First-principles data

Formula, Symmetry, System, Theory, Median phonon mean free path for heat conduction [nm], Median vg (heat carriers) [km/s], Median heat-carrier lifetime [ps]
xenotime YPO₄, I4₁/amd, at T = 300 K, r2SCAN, 46, 4.0, 11
Cu2InGaTe4, I-42m, at 300 K, r2SCAN+rVV10, 150, 1.9, 81
SrCdB₂O₅, C2/c, at T = 300 K, r2SCAN, 28, 2.5, 11
La₆MgGe₂S₁₄, P3, at T = 600 K, r2SCAN, 26, 2.6, 8.2
BeCdSn₂P₄, I4̄, at T = 300 K, r2SCAN, 390, 2.5, 130
In2GeS, I-42d, at 600 K, r2SCAN+rVV10, 48, 2.0, 26
Ba₂PtHfO₆, Fm3̄m, at T = 300 K, r2SCAN, 28, 2.8, 12
Li4Al3Ge3O12Cl, P-43n, at 300 K, r2SCAN, 81, 3.0, 26
Ca3TeS2, P-3m1, at 300 K, r2SCAN+rVV10, 23, 2.4, 10
pyrite FeS2, Pa-3, at 300 K, r2SCAN, 52, 4.3, 13
Sr₂V₂O₇, P1̄, at T = 300 K, r2SCAN, 13, 2.6, 4.5
Cu2In2Se3S, C2, at 300 K, r2SCAN, 240, 2.3, 98
MnSO₃, R3̄, at T = 300 K, r2SCAN+U, 21, 3.0, 6.1
YSc₃S₆, P2₁/m, at T = 600 K, r2SCAN, 7.3, 3.0, 2.4
Ba₂HfO₄, I4/mmm, at T = 600 K, r2SCAN, 9.3, 2.7, 3.1
La₃NiInS₇, P6₃, at T = 300 K, r2SCAN, 30, 2.0, 14
CaSnV₂O₈, C2/m, at T = 600 K, r2SCAN, 9.7, 2.8, 3.0
Mn₃Sn₂, Pnma, at T = 300 K, r2SCAN, 28, 2.4, 10
Ti₂FePtSb₂, I4̄2d, at T = 600 K, r2SCAN, 40, 2.6, 13
KBPO₄F, Cc, at T = 600 K, r2SCAN, 1.4, 2.6, 0.60
Ge₂TeS, P2₁/m, at T = 300 K, r2SCAN, 4.1, 1.5, 2.9
kappa-Al₂O₃, -, at T = 600 K, r2SCAN, 13, 5.1, 2.2
Hf3ZrO8, P1, at 300 K, r2SCAN, 52, 3.0, 15
LiCa₄B₃N₆, Im3̄m, at T = 600 K, r2SCAN, 4.3, 3.8, 1.1
calcite-type FeBO₃, R3̄c, at T = 600 K, r2SCAN+U, 15, 4.4, 2.9
La₂O₂Te, I4/mmm, at T = 300 K, r2SCAN, 25, 2.3, 12
BaCoTeO₆, C2, at T = 300 K, r2SCAN+U, 26, 2.7, 11
Cs₃P₆N₁₁, P4₁32, at T = 600 K, r2SCAN, 4.4, 2.3, 5.8
InGeTe3, P-31m, at 300 K, r2SCAN+rVV10, 35, 1.8, 17
Gd₃AlVS₇, P6₃, at T = 600 K, r2SCAN, 18, 2.3, 7.1
Bi₂MgHfO₆, P2₁/c, at T = 300 K, r2SCAN, 23, 2.2, 8.5
LiHo₃Ge₂O₈F₂, C2/c, at T = 600 K, r2SCAN, 15, 2.8, 5.3